C16H12F3NO4 (space group P-1) was studied in r2SCAN+rVV10, where its energy separation ΔE to the next valence band equals 0.43 eV.
TlY(SeO4)2 (space group P-3m1) was studied in r²SCAN, where its energy separation ΔE to the next valence band equals 0.00 eV.
BaAg2GeSe2S2 (space group Fmm2) was studied in r2SCAN+rVV10, where its energy separation ΔE to the next valence band equals 1.29 eV.
Pb3O2I2 (space group Pnma) was studied in r2SCAN+rVV10, where its energy separation ΔE to the next valence band equals 0.00 eV.
Within r2SCAN+rVV10, Ca2SnS4 (space group Pnma) is found to have an energy separation ΔE to the next valence band of 0.00 eV.
Within r2SCAN+rVV10, Bi(SH)S (space group Pnma) is found to have an energy separation ΔE to the next valence band of 0.16 eV.
Co2O3 (space group R-3) was studied in r2SCAN+U, where its energy separation ΔE to the next valence band equals 0.01 eV.
Within r²SCAN, CaB5O7F3 (space group Cmc21) is found to have an energy separation ΔE to the next valence band of 0.03 eV.
FrTlF3 (space group Fm-3m) was studied in r²SCAN, where its energy separation ΔE to the next valence band equals 1.81 eV.
Within r2SCAN+rVV10, Ba2Sr3As4 (space group P21/c) is found to have an energy separation ΔE to the next valence band of 0.00 eV.
ErBi2O4I (space group P4/mmm) was studied in r²SCAN, where its energy separation ΔE to the next valence band equals 0.21 eV.
PbBiO(AsO4) (space group C2/m) was studied in r²SCAN, where its energy separation ΔE to the next valence band equals 0.09 eV.
Na2BiInSe4 (space group P2/m) was studied in r2SCAN+rVV10, where its energy separation ΔE to the next valence band equals 0.52 eV.
RbCoCr2O8 (space group P-1) was studied in r2SCAN+U, where its energy separation ΔE to the next valence band equals 0.13 eV.
Within r2SCAN+rVV10, C12H11IO (space group P-1) is found to have an energy separation ΔE to the next valence band of 0.01 eV.
Within r²SCAN, Ca2CeO4 (space group Pbam) is found to have an energy separation ΔE to the next valence band of 0.00 eV.